At the MACE-MPA-0 (machine-learned potential) level, Mn3Ni (P-4m2, No. 115) shows a Hill-averaged shear modulus GH of 105.1 GPa, a Young's modulus (Voigt–Reuss–Hill average) of 242.1 GPa, a highest Γ-point phonon frequency of the simulation cell of 255.0 cm⁻¹, a Poisson's ratio (Voigt–Reuss–Hill average) of 0.152, a vL (polycrystal) of 5.594 km s⁻¹ and an isotropic aggregate VS of 3.585 km s⁻¹.
At the PET-MAD-S 1.6 (machine-learned potential) level, NbSi7C3Ge5 (R3m) shows a Hill-averaged shear modulus GH of 50.98 GPa, a Young's modulus (Voigt–Reuss–Hill average) of 132.0 GPa, a single-crystal elastic constant C11 of 171.2 GPa, a single-crystal elastic constant C12 of 63.91 GPa, a single-crystal elastic constant C13 of 67.59 GPa and a single-crystal elastic constant C33 of 235.2 GPa.
At the SevenNet-0 (machine-learned potential) level, Li3SbSSe3 (R3m) shows a Hill-averaged shear modulus GH of 4.25 GPa, a Young's modulus (Voigt–Reuss–Hill average) of 10.45 GPa, a single-crystal elastic constant C11 of 13.08 GPa, a single-crystal elastic constant C12 of 3.91 GPa, a single-crystal elastic constant C13 of 4.07 GPa and a single-crystal elastic constant C33 of 8.44 GPa.
At the SevenNet-0 (machine-learned potential) level, Mg2Cd3ZnS6 (P2/m, No. 10) shows a Hill-averaged shear modulus GH of 22.95 GPa, a Young's modulus (Voigt–Reuss–Hill average) of 58.66 GPa, a Poisson's ratio (Voigt–Reuss–Hill average) of 0.278, a vL (polycrystal) of 4.079 km s⁻¹, an isotropic aggregate VS of 2.261 km s⁻¹ and a Debye temperature from elastic constants of 277.0 K.
According to PET-OMat-S (machine-learned potential), Fe14CoGa (Cmmm, No. 65) has a Hill-averaged shear modulus GH of 74.94 GPa, a Young's modulus (Voigt–Reuss–Hill average) of 191.2 GPa, a Poisson's ratio (Voigt–Reuss–Hill average) of 0.276, a vL (polycrystal) of 5.457 km s⁻¹, an isotropic aggregate VS of 3.036 km s⁻¹ and a Debye temperature from elastic constants of 444.4 K.
At the MACE-MPA-0+D3(BJ) (machine-learned potential) level, In2Si4O11 (P-1) shows a Hill-averaged shear modulus GH of 27.49 GPa, a Young's modulus (Voigt–Reuss–Hill average) of 73.47 GPa and a Poisson's ratio (Voigt–Reuss–Hill average) of 0.336.
According to SevenNet-0 (machine-learned potential), MgZr3Ir2NiZn2 (Amm2, No. 38) (remark: doubtful: it relaxed to a cell whose proportions differ from the given one's by over 8%) has a Hill-averaged shear modulus GH of 22.04 GPa, a Young's modulus (Voigt–Reuss–Hill average) of 62.45 GPa, a Poisson's ratio (Voigt–Reuss–Hill average) of 0.417, a vL (polycrystal) of 4.085 km s⁻¹, an isotropic aggregate VS of 1.542 km s⁻¹ and a Debye temperature from elastic constants of 201.2 K.
At the PET-OMAD-S (machine-learned potential) level, ordered AlSb0.8As0.2 (R-3m, No. 166) shows a Hill-averaged shear modulus GH of 27.43 GPa, a Young's modulus (Voigt–Reuss–Hill average) of 72.25 GPa, a single-crystal elastic constant C11 of 101.3 GPa, a single-crystal elastic constant C12 of 40.23 GPa, a single-crystal elastic constant C13 of 53.45 GPa and a single-crystal elastic constant C33 of 95.09 GPa.
According to SevenNet-l3i5 (machine-learned potential), Mn2Zr2CSi2 (I4/mmm, No. 139) has a Hill-averaged shear modulus GH of 48.94 GPa, a Young's modulus (Voigt–Reuss–Hill average) of 131.6 GPa, a single-crystal elastic constant C11 of 213.3 GPa, a single-crystal elastic constant C12 of 97.15 GPa, a single-crystal elastic constant C13 of 99.53 GPa and a single-crystal elastic constant C33 of 252.9 GPa.
According to SevenNet-l3i5 (machine-learned potential), Hf2Co2Zn (Immm, No. 71) has a Hill-averaged shear modulus GH of 34.85 GPa, a Young's modulus (Voigt–Reuss–Hill average) of 97.42 GPa, a Poisson's ratio (Voigt–Reuss–Hill average) of 0.398, a vL (polycrystal) of 4.227 km s⁻¹, an isotropic aggregate VS of 1.742 km s⁻¹ and a Debye temperature from elastic constants of 234.8 K.
According to MACE-MPA-0 (machine-learned potential), B3 magnesium telluride has a Hill-averaged shear modulus GH of 11.60 GPa, a Young's modulus (Voigt–Reuss–Hill average) of 31.44 GPa, a single-crystal elastic constant C11 of 45.29 GPa, a single-crystal elastic constant C12 of 31.49 GPa, a single-crystal elastic constant C44 of 16.44 GPa and a Poisson's ratio (Voigt–Reuss–Hill average) of 0.355.
At the HSEsol level, ScCr2AlO6 (R3) shows a Hill-averaged shear modulus GH of 123.7 GPa, a Young's modulus (Voigt–Reuss–Hill average) of 317.2 GPa, a single-crystal elastic constant C11 of 411.5 GPa, a single-crystal elastic constant C12 of 181.8 GPa, a single-crystal elastic constant C13 of 160.5 GPa and a single-crystal elastic constant C33 of 364.6 GPa.